Computed values

1. a 2-atom Ir cluster on bare α-MoO3(010), lowest form found, unreacted with the surface: rev-vdW-DF2 (remark: the same calculation in r2SCAN+rVV10 missed its lab check) energy gain per atom on clustering of isolated adatoms (positive if clustering is favourable) 0.36 eV, energy to remove one atom from the cluster as an isolated adatom 0.72 eV, formation energy per atom with respect to bulk metal 2.80 eV, cohesive energy per atom of the adsorbed cluster, including its bonding to the surface, vs. free atoms (positive = bound) 4.91 eV
2. adsorbed rhenium cluster of 6 atoms on graphene, lowest form found, unreacted with the surface: rev-vdW-DF2 (remark: the same calculation in r2SCAN+rVV10 missed its lab check) energy gain per atom on clustering of isolated adatoms (positive if clustering is favourable) 4.54 eV, energy to remove one atom from the cluster as an isolated adatom 6.39 eV, formation energy per atom with respect to bulk metal 3.35 eV, cohesive energy per atom of the adsorbed cluster, including its bonding to the surface, vs. free atoms (positive = bound) 4.73 eV, reaction energy for dissociation into adsorbed fragments of 4 and 2 atoms 6.84 eV, reaction energy for dissociation into adsorbed fragments of 3 and 3 atoms 7.77 eV
3. a 5-atom Ni cluster on monolayer h-BN, lowest form found, unreacted with the surface: PBEsol (remark: the same calculation in r2SCAN+rVV10 missed its lab check) energy gain per atom on clustering of isolated adatoms (positive if clustering is favourable) 1.63 eV, energy to remove one atom from the cluster as an isolated adatom 1.88 eV, formation energy per atom with respect to bulk metal 2.31 eV, cohesive energy per atom of the adsorbed cluster, including its bonding to the surface, vs. free atoms (positive = bound) 3.15 eV, reaction energy for dissociation into adsorbed fragments of 3 and 2 atoms 3.30 eV
4. Sb_4 cluster on the clean m-HfO$_{2}$($\bar{1}$11) surface, lowest form found, unreacted with the surface: r2SCAN+rVV10 (remark: this method missed its lab check) energy gain per atom on clustering of isolated adatoms (positive if clustering is favourable) 1.29 eV, energy to remove one atom from the cluster as an isolated adatom 1.54 eV, cohesive energy per atom of the adsorbed cluster, including its bonding to the surface, vs. free atoms (positive = bound) 2.51 eV, reaction energy for dissociation into adsorbed fragments of 2 and 2 atoms 1.48 eV
5. Pt2/Ru(0001), lowest form found, unreacted with the surface: PBEsol (remark: the same calculation in r2SCAN+rVV10 missed its lab check) energy gain per atom on clustering of isolated adatoms (positive if clustering is favourable) 0.15 eV, energy to remove one atom from the cluster as an isolated adatom 0.31 eV, formation energy per atom with respect to bulk metal 0.43 eV
6. W6 cluster adsorbed on clean AlN(10$\bar{1}$0), lowest form found, unreacted with the surface: PBEsol (remark: the same calculation in r2SCAN+rVV10 missed its lab check; a larger cell may hold a lower, longer shape; the flat form isn't level) energy gain per atom on clustering of isolated adatoms (positive if clustering is favourable) 2.66 eV, energy to remove one atom from the cluster as an isolated adatom 3.49 eV, formation energy per atom with respect to bulk metal 2.53 eV, cohesive energy per atom of the adsorbed cluster, including its bonding to the surface, vs. free atoms (positive = bound) 6.62 eV, reaction energy for dissociation into adsorbed fragments of 4 and 2 atoms 4.02 eV, reaction energy for dissociation into adsorbed fragments of 3 and 3 atoms 3.75 eV
7. 3-atom Rh nanocluster on a single-layer 1T-HfS$_{2}$ nanosheet, lowest form found, including any reaction with the surface: rev-vdW-DF2 (remark: the same calculation in r2SCAN+rVV10 missed its lab check; it reacts with the surface, and a lower structure may well be missing) energy gain per atom on clustering of isolated adatoms (positive if clustering is favourable) 0.64 eV, formation energy per atom with respect to bulk metal 0.81 eV, cohesive energy per atom of the adsorbed cluster, including its bonding to the surface, vs. free atoms (positive = bound) 5.30 eV
8. Ag_4/ZnO(10$\bar{1}$0) (wurtzite, bare surface), lowest form found, unreacted with the surface: PBEsol (remark: the same calculation in r2SCAN+rVV10 missed its lab check) energy gain per atom on clustering of isolated adatoms (positive if clustering is favourable) 0.92 eV, energy to remove one atom from the cluster as an isolated adatom 1.25 eV, formation energy per atom with respect to bulk metal 0.98 eV, cohesive energy per atom of the adsorbed cluster, including its bonding to the surface, vs. free atoms (positive = bound) 2.11 eV, reaction energy for dissociation into adsorbed fragments of 2 and 2 atoms 0.40 eV
9. Sb2/Ta(110), lowest form found, unreacted with the surface: r2SCAN+rVV10 (remark: this method missed its lab check) energy gain per atom on clustering of isolated adatoms (positive if clustering is favourable) -0.02 eV, energy to remove one atom from the cluster as an isolated adatom -0.04 eV, cohesive energy per atom of the adsorbed cluster, including its bonding to the surface, vs. free atoms (positive = bound) 4.71 eV
10. Pt_2 adsorbed on 4H-SiC(0001) precovered with 1 ML of H (one atop each topmost Si), lowest form found, including any reaction with the surface: rev-vdW-DF2 (remark: the same calculation in r2SCAN+rVV10 missed its lab check; it reacts with the surface, and a lower structure may well be missing) energy gain per atom on clustering of isolated adatoms (positive if clustering is favourable) 0.40 eV, formation energy per atom with respect to bulk metal 1.31 eV
11. a 4-atom Mo cluster on bare α-Al2O3(0001), lowest form found, unreacted with the surface: r2SCAN+rVV10 (remark: this method missed its lab check) energy gain per atom on clustering of isolated adatoms (positive if clustering is favourable) 2.06 eV, energy to remove one atom from the cluster as an isolated adatom 2.85 eV, formation energy per atom with respect to bulk metal 2.65 eV, cohesive energy per atom of the adsorbed cluster, including its bonding to the surface, vs. free atoms (positive = bound) 3.34 eV, reaction energy for dissociation into adsorbed fragments of 2 and 2 atoms 2.98 eV
12. a 6-atom Mg cluster on W(110), lowest form found, unreacted with the surface: PBEsol (remark: the same calculation in r2SCAN+rVV10 missed its lab check; a larger cell may hold a lower, longer shape) energy gain per atom on clustering of isolated adatoms (positive if clustering is favourable) 0.10 eV, energy to remove one atom from the cluster as an isolated adatom 0.19 eV, formation energy per atom with respect to bulk metal -0.66 eV, cohesive energy per atom of the adsorbed cluster, including its bonding to the surface, vs. free atoms (positive = bound) 2.38 eV, reaction energy for dissociation into adsorbed fragments of 4 and 2 atoms 0.33 eV, reaction energy for dissociation into adsorbed fragments of 3 and 3 atoms 0.34 eV
13. Mo2 adsorbed on NH$_{2}$-terminated α-cristobalite SiO$_{2}$(101) with 4.9 groups per nm², lowest form found, unreacted with the surface: rev-vdW-DF2 (remark: the same calculation in r2SCAN+rVV10 missed its lab check; may include a change of the surface itself; the surface is metastable, as it has a lower form) energy gain per atom on clustering of isolated adatoms (positive if clustering is favourable) 2.35 eV, energy to remove one atom from the cluster as an isolated adatom 4.69 eV, formation energy per atom with respect to bulk metal 3.91 eV, cohesive energy per atom of the adsorbed cluster, including its bonding to the surface, vs. free atoms (positive = bound) 2.85 eV
14. Pt6/Cu(111), lowest form found, unreacted with the surface: RPBE (remark: the same calculation in r2SCAN+rVV10 missed its lab check; a larger cell may hold a lower, longer shape) energy gain per atom on clustering of isolated adatoms (positive if clustering is favourable) 0.54 eV, energy to remove one atom from the cluster as an isolated adatom 1.12 eV, formation energy per atom with respect to bulk metal 0.46 eV, cohesive energy per atom of the adsorbed cluster, including its bonding to the surface, vs. free atoms (positive = bound) 4.37 eV, reaction energy for dissociation into adsorbed fragments of 4 and 2 atoms 1.51 eV, reaction energy for dissociation into adsorbed fragments of 3 and 3 atoms 1.14 eV
15. Ta_6 supported on non-terminated Si(100) with a p(2×2) buckled-dimer structure, lowest form found, unreacted with the surface: r2SCAN+rVV10 (remark: this method missed its lab check; may include a change of the surface itself; an atom lies within the surface; a larger cell may hold a lower, longer shape; rests on an intact structure that is metastable against reacting with the surface; the flat form isn't level) energy gain per atom on clustering of isolated adatoms (positive if clustering is favourable) 0.42 eV, energy to remove one atom from the cluster as an isolated adatom 1.03 eV
16. Sb_3 on TiN(111) whose next N layer is fully replaced by NH, lowest form found, unreacted with the surface: PBEsol (remark: the same calculation in r2SCAN+rVV10 missed its lab check; an idealized termination) energy gain per atom on clustering of isolated adatoms (positive if clustering is favourable) 1.93 eV, energy to remove one atom from the cluster as an isolated adatom 2.60 eV, cohesive energy per atom of the adsorbed cluster, including its bonding to the surface, vs. free atoms (positive = bound) 2.29 eV
17. W2/Mo(110), lowest form found, unreacted with the surface: PBEsol (remark: the same calculation in r2SCAN+rVV10 missed its lab check) energy gain per atom on clustering of isolated adatoms (positive if clustering is favourable) 0.28 eV, energy to remove one atom from the cluster as an isolated adatom 0.57 eV, formation energy per atom with respect to bulk metal 1.52 eV, cohesive energy per atom of the adsorbed cluster, including its bonding to the surface, vs. free atoms (positive = bound) 7.62 eV
18. Ta_2 on β-Mo$_{2}$N-structured tetragonal W$_{2}$N(001), bare surface, lowest form found, unreacted with the surface: PBEsol (remark: the same calculation in r2SCAN+rVV10 missed its lab check; rests on an intact structure that is metastable against reacting with the surface; the surface is metastable, as it has a lower form) energy gain per atom on clustering of isolated adatoms (positive if clustering is favourable) 0.25 eV, energy to remove one atom from the cluster as an isolated adatom 0.50 eV, formation energy per atom with respect to bulk metal 1.35 eV, cohesive energy per atom of the adsorbed cluster, including its bonding to the surface, vs. free atoms (positive = bound) 7.58 eV
19. cluster of 2 Ru atoms on the clean rutile TiO$_{2}$(110) surface, lowest form found, unreacted with the surface: r2SCAN+rVV10 (remark: this method missed its lab check; depends on the slab's thickness) energy gain per atom on clustering of isolated adatoms (positive if clustering is favourable) 1.05 eV, energy to remove one atom from the cluster as an isolated adatom 2.11 eV, formation energy per atom with respect to bulk metal 3.11 eV, cohesive energy per atom of the adsorbed cluster, including its bonding to the surface, vs. free atoms (positive = bound) 3.56 eV
20. supported Pt_2 cluster on bare β-phase Si$_{3}$N$_{4}$(0001), lowest form found, unreacted with the surface: rev-vdW-DF2 (remark: the same calculation in r2SCAN+rVV10 missed its lab check; a cluster changed between flat and heaped in this method; the surface is metastable, as it has a lower form) energy gain per atom on clustering of isolated adatoms (positive if clustering is favourable) 0.18 eV, energy to remove one atom from the cluster as an isolated adatom 0.37 eV, formation energy per atom with respect to bulk metal 0.19 eV
21. 6-atom W nanocluster on a single-layer 1T-PtSe$_{2}$ nanosheet, lowest form found, unreacted with the surface: r2SCAN+rVV10 (remark: this method missed its lab check; a larger cell may hold a lower, longer shape; includes a reaction with the surface; rests on an intact structure that is metastable against reacting with the surface) energy gain per atom on clustering of isolated adatoms (positive if clustering is favourable) -1.30 eV, energy to remove one atom from the cluster as an isolated adatom 0.23 eV
22. cluster of 4 Ir atoms on a MoTe$_{2}$ monolayer, lowest form found, unreacted with the surface: HSE06+D3(BJ)//r2SCAN+rVV10 (remark: the same calculation in r2SCAN+rVV10 missed its lab check; rests on an intact structure that is metastable against reacting with the surface; the program warned about an electronic state) energy gain per atom on clustering of isolated adatoms (positive if clustering is favourable) 1.05 eV, cohesive energy per atom of the adsorbed cluster, including its bonding to the surface, vs. free atoms (positive = bound) 4.47 eV, reaction energy for dissociation into adsorbed fragments of 2 and 2 atoms 3.71 eV
23. Co6/Ir(111), lowest form found, unreacted with the surface: RPBE (remark: the same calculation in r2SCAN+rVV10 missed its lab check; a larger cell may hold a lower, longer shape) energy gain per atom on clustering of isolated adatoms (positive if clustering is favourable) 0.43 eV, energy to remove one atom from the cluster as an isolated adatom 0.66 eV, formation energy per atom with respect to bulk metal 0.50 eV, cohesive energy per atom of the adsorbed cluster, including its bonding to the surface, vs. free atoms (positive = bound) 3.85 eV, reaction energy for dissociation into adsorbed fragments of 4 and 2 atoms 1.15 eV, reaction energy for dissociation into adsorbed fragments of 3 and 3 atoms 0.69 eV
24. a 3-atom Ag cluster on θ-TaN(0001), with a full layer of NH in the places of the next N, lowest form found, unreacted with the surface: RPBE (remark: the same calculation in r2SCAN+rVV10 missed its lab check; an idealized termination) energy gain per atom on clustering of isolated adatoms (positive if clustering is favourable) 0.70 eV, energy to remove one atom from the cluster as an isolated adatom 0.81 eV, formation energy per atom with respect to bulk metal 1.14 eV, cohesive energy per atom of the adsorbed cluster, including its bonding to the surface, vs. free atoms (positive = bound) 0.88 eV